{"compound": "cubic MgAuAl", "space_group": "F-43m", "method": "MACE-MPA-0 (machine-learned potential)", "incompressibility [GPa]": 66}
{"compound": "monoclinic ordered Hf0.5Ti0.5Br4", "space_group": "P2", "method": "PBE+D3(BJ)", "average volume per atom [Å³ per atom]": 30.8}
{"compound": "C49 TiSi2", "space_group": "Cmcm", "system": "uniaxial [010] strain of -3%", "method": "SCAN", "electronic density of states near the Fermi level (within about 0.2 eV) [states/eV per atom]": 0.252}
{"compound": "2H-YCuO2", "space_group": "P6_3/mmc", "method": "r2SCAN", "average volume per atom [Å³ per atom]": 15.3}